With PBEsol, we obtain for stannite-type Cu₂ZnGeTe₄ (uniaxial [001] strain of +3%, laterally clamped) a lowest optical phonon frequency at Γ (imaginary shown as negative) of 54.83 cm⁻¹. Calculations on HfTi₃CN₃ (Amm2, orthorhombic) with PET-OMat-S (machine-learned potential) yield a lowest optical phonon frequency at Γ (imaginary shown as negative) of 152.9 cm⁻¹. With RPBE, we obtain for ordered ZnS₀.₅Se₀.₅ (P3m1, trigonal) a lowest optical phonon frequency at Γ (imaginary shown as negative) of 63.89 cm⁻¹. With PET-OMat-S (machine-learned potential), we obtain for hafnium tungsten nitride (Hf₂W₃N₅) (P-6m2, hexagonal) a lowest optical phonon frequency at Γ (imaginary shown as negative) of 53.82 cm⁻¹. Calculations on Hg2SSe (P-4m2) with r2SCAN yield a lowest optical phonon frequency at Γ (imaginary shown as negative) of 14.20 cm⁻¹. Calculations on CsCl-type AuMg (uniaxial [001] strain of +3.6%, laterally clamped) with PET-OMat-S (machine-learned potential) yield a lowest optical phonon frequency at Γ (imaginary shown as negative) of 170.5 cm⁻¹. Calculations on europium zirconium carbide (EuZrC₄) (C2/m, monoclinic) with SevenNet-0 (machine-learned potential) (remark: doubtful: it relaxed to a cell whose proportions differ from the given one's by over 8%) yield a lowest optical phonon frequency at Γ (imaginary shown as negative) of 86.65 cm⁻¹. Calculations on fluorite-type cobalt disilicide (Fm-3m, cubic) (-1.2% uniaxial strain parallel to [111]) with CHGNet 0.3.0 (machine-learned potential) yield a lowest optical phonon frequency at Γ (imaginary shown as negative) of -107.3 cm⁻¹.